Task: estimate the r2SCAN with spin–orbit coupling result for AgZnGaS$_3$ in Cm.
Answer: equilibrium electron-hole pair density of the undoped crystal at 900 K 2.2e+16 cm⁻³

Q: What does r2SCAN with spin–orbit coupling give for BiTe in P-3m1 (remark: The undoped crystal's own electrons and holes change the coefficient by 10 μV/K or more up to 10²⁰ per cm³ at 300 K, up to 10²⁰ at 600 K and up to 10²⁰ at 900 K, and the second set's often at heavier doping and lower temperature too. Those values, of which some even have their sign reversed, hang on the overlap, and on giving electrons and holes the same relaxation time. r2SCAN can close a real gap. HSE06 gives these bands no gap)?
A: The equilibrium electron-hole pair density of the undoped crystal at 300 K is 2.8e+19 cm⁻³, the equilibrium electron-hole pair density of the undoped crystal at 600 K is 7.1e+19 cm⁻³ and the equilibrium electron-hole pair density of the undoped crystal at 900 K is 1.3e+20 cm⁻³.

Task: estimate the HSE06 with spin–orbit coupling result for HgZnSe$_2$ in P$\bar{4}$m2.
Answer: equilibrium electron-hole pair density of the undoped crystal at 600 K 3.4e+15 cm⁻³ and equilibrium electron-hole pair density of the undoped crystal at 900 K 1e+17 cm⁻³

Q: What does r2SCAN with spin–orbit coupling give for HfPtSi in Pnma (remark: The undoped crystal's own electrons and holes change the coefficient by 10 μV/K or more up to 10²⁰ per cm³ at 300 K, up to 10²¹ at 600 K and up to 10²¹ at 900 K, and the second set's often at heavier doping and lower temperature too. Those values, of which some even have their sign reversed, hang on the overlap, and on giving electrons and holes the same relaxation time. HSE06 gives these bands no gap)?
A: The equilibrium electron-hole pair density of the undoped crystal at 300 K is 1.1e+20 cm⁻³, the equilibrium electron-hole pair density of the undoped crystal at 600 K is 1.9e+20 cm⁻³ and the equilibrium electron-hole pair density of the undoped crystal at 900 K is 3.2e+20 cm⁻³.

Task: estimate the HSE06 with spin–orbit coupling result for CuScZrS$_4$ in Imma.
Answer: equilibrium electron-hole pair density of the undoped crystal at 600 K 2.4e+16 cm⁻³ and equilibrium electron-hole pair density of the undoped crystal at 900 K 5.8e+17 cm⁻³

Task: estimate the r2SCAN with spin–orbit coupling result for Li2Si in R-3m (remark: The undoped crystal's own electrons and holes change the coefficient by 10 μV/K or more up to 10²¹ per cm³ at 300 K, up to 10²¹ at 600 K and up to 10²¹ at 900 K, and the second set's often at heavier doping and lower temperature too. Those values, of which some even have their sign reversed, hang on the overlap, and on giving electrons and holes the same relaxation time. r2SCAN can close a real gap. HSE06 gives these bands no gap).
Answer: equilibrium electron-hole pair density of the undoped crystal at 300 K 4e+21 cm⁻³, equilibrium electron-hole pair density of the undoped crystal at 600 K 4e+21 cm⁻³ and equilibrium electron-hole pair density of the undoped crystal at 900 K 4e+21 cm⁻³

Task: estimate the HSE06 with spin–orbit coupling result for HgGa$_4$As$_4$Se in R3m.
Answer: equilibrium electron-hole pair density of the undoped crystal at 600 K 9e+14 cm⁻³ and equilibrium electron-hole pair density of the undoped crystal at 900 K 3.7e+16 cm⁻³

Task: estimate the r2SCAN with spin–orbit coupling result for Y2ZnS4 in Fd-3m (remark: The undoped crystal's own electrons and holes change the coefficient by 10 μV/K or more up to 10¹⁸ per cm³ at 900 K, and the second set's often at heavier doping and lower temperature too. Those values hang on the gap, and on giving electrons and holes the same relaxation time. r2SCAN usually makes a gap too narrow. HSE06 gives these bands a gap of 1.61 eV).
Answer: equilibrium electron-hole pair density of the undoped crystal at 600 K 1.6e+15 cm⁻³ and equilibrium electron-hole pair density of the undoped crystal at 900 K 9.5e+16 cm⁻³

Task: estimate the r2SCAN with spin–orbit coupling result for SrYAgSe$_3$ in Cmcm.
Answer: equilibrium electron-hole pair density of the undoped crystal at 900 K 2.8e+15 cm⁻³

Q: What does HSE06 with spin–orbit coupling give for 6-manganese tetraphosphide in P$\bar{1}$?
A: The equilibrium electron-hole pair density of the undoped crystal at 900 K is 1.8e+16 cm⁻³.

Q: What does HSE06 with spin–orbit coupling give for copper tungsten selenide in P$\bar{4}$2m?
A: The equilibrium electron-hole pair density of the undoped crystal at 900 K is 1.1e+16 cm⁻³.

Q: What does HSE06 with spin–orbit coupling give for SrAgScTe$_3$ in P2$_1$/m?
A: The equilibrium electron-hole pair density of the undoped crystal at 600 K is 1.3e+16 cm⁻³ and the equilibrium electron-hole pair density of the undoped crystal at 900 K is 3.6e+17 cm⁻³.